Simulation summary

| Crystal | Symmetry | Case | Method | Remark | Result |
|---|---|---|---|---|---|
| trigonal Al3Bi2P | P3m1 | - | PET-OMAD-S (machine-learned potential) | - | volume 28 Å³ per atom |
| GaAlB2As3P | Pm | - | SCAN | doubtful: it includes the strain energy of another functional's geometry | formation energy -0.1 eV per atom |
| Ba3NiO4 | R-3c | +2.4% uniaxial strain along [11-20] | HSEsol | - | volume 18 Å³ per atom |
| orthorhombic AgMgZn | Imma | - | DFT (PBEsol) | - | bulk modulus 84 GPa |
| trigonal BaCaGa2Zn2 | P-3m1 | - | PET-OMat-S (machine-learned potential) | - | shear modulus (Hill average) 20.68 GPa; Young's modulus (Hill average) 52.29 GPa; elastic constant C11 80.25 GPa; elastic constant C12 23.25 GPa; elastic constant C13 17.98 GPa; elastic constant C33 58.49 GPa |
| tetragonal Fe3Rh2 | I4/mmm | - | PET-OMat-S (machine-learned potential) | - | elastic constant C44 109.2 GPa; Poisson's ratio (Hill average) 0.326; longitudinal speed of sound in a polycrystal 5.449 km/s; transverse speed of sound in a polycrystal 2.771 km/s; elastic Debye temperature 391.3 K |
| tetragonal AgCaCuSi2 | I-4m2 | - | DFT (PBEsol) | without LO-TO splitting | highest zone-center phonon 441 cm⁻¹ |
| tetragonal Ag2CuIn | I4/mmm | - | DFT (PBEsol) | - | elastic constant C44 45.38 GPa |
| hexagonal As2Ba3P | P-62m | - | r2SCAN meta-GGA | - | lattice constant a 8.653 Å; lattice constant c 6.540 Å; density 4.643 g/cm³; mean distance to the nearest neighbour 2.862 Å |
| La2Pd3NiAl2 | P3m1 | - | HSE06 hybrid DFT | - | density of states within about 0.2 eV of the Fermi level 0.423 states/eV per atom |
| hexagonal AgC3FLa2O9 | P-6m2 | - | SevenNet-l3i5 (machine-learned potential) | without LO-TO splitting | highest zone-center phonon 1421 cm⁻¹ |
| tetragonal CsRb3S2 | P-4m2 | - | HSEsol | without LO-TO splitting | highest zone-center phonon 184 cm⁻¹ |